DFT results

NiAl4 in I4/mmm, (110) surface, 3.9 Å film
functional: optB86b-vdW
remark: doubtful: it includes the strain energy of another functional's geometry
surface energy: 1.47 J/m2

HfTi4C2N3 in C2/m, (001) facet, 19.3-Å-thick slab
functional: DFT (r2SCAN)
surface energy: 2.51 J/m2

Ca2Al2O5 in Fmmm, Ge substituting for Al (4-fold site), 1 in 8
functional: RS-DDH
computed energy of the lowest unoccupied state relative to the highest occupied state: 2.765 eV
net spin magnetic moment per cell: 1 Bohr magnetons
largest atomic spin magnetic moment: 0.176 Bohr magnetons

TaNbMoMn in P4mm, (110) facet, 11.0-Å-thick slab
functional: hybrid DFT (HSE06)
remark: doubtful: the cells may be in different spin or electronic states, so their differences needn't come from the stated change
work function Φ: 4.61 eV

HfZr3NbN5 in Cm, substitutional O on the N site (site 5 of 5), substitution level 1/15
functional: HISS
average DOS within approximately ±0.4 eV of the Fermi level: 0.242 states/eV per atom

Pb4S2TeSe, 2D form
functional: DFT (r2SCAN)
nearest-neighbor distance averaged over all atoms: 2.766 Å
distance between the outermost atomic planes: 3.103 Å
lattice parameter along the a axis: 8.970 Å
unit cell dimension b: 17.45 Å
mean interatomic distance between selenium and its 5 nearest neighbouring atoms: 3.013 Å
mean interatomic distance between tellurium and its 5 nearest neighbouring atoms: 3.163 Å

ThZrTiO6 in Cm
functional: hybrid DFT (HSE06)
lattice parameter along the a axis: 10.26 Å
unit cell dimension b: 3.889 Å
length of lattice vector c: 7.131 Å
mass per unit volume: 6.284 g/cm3
nearest-neighbor distance averaged over all atoms: 1.992 Å
angle between the a and c axes of the conventional cell: 119.8 degrees

monoclinic Ag2CO3
functional: BLYP
computed maximum gap around the Fermi energy: 0.590 eV
computed energy of the lowest unoccupied state relative to the highest occupied state: 0.590 eV
measured: band gap = 2.5 eV (monoclinic)

Pt2SSe in P-4m2, neutral S vacancy defect, simulation box of 32 atoms
functional: CAM-B3LYP
computed maximum gap around the Fermi energy: 3.630 eV
computed energy of the lowest unoccupied state relative to the highest occupied state: 3.630 eV

bixbyite In2O3, substitutional Be on the In site (site 2 of 2), substitution level 1/16
functional: r2SCAN+D3(BJ)-ATM
net spin magnetic moment per cell: 1 Bohr magnetons
largest atomic spin magnetic moment: 0.315 Bohr magnetons

Ru2Ge3 in P-4c2, Zn substituting for Ge (5-fold site), 1 in 24
functional: r2SCAN+rVV10
computed maximum gap around the Fermi energy: 0.349 eV
computed energy of the lowest unoccupied state relative to the highest occupied state: 0.000 eV
measured: undoped Ru2Ge3 (tetragonal (high-temperature), P-4c2): band gap = 0.34 eV (high-temperature phase, from resistivity, resistivity vs temperature)

Sr3BeN2O in P4/mmm, substitutional Li on the Be site, substitution level 1/4
functional: DFT (r2SCAN)
energy of substitution: 2.90 eV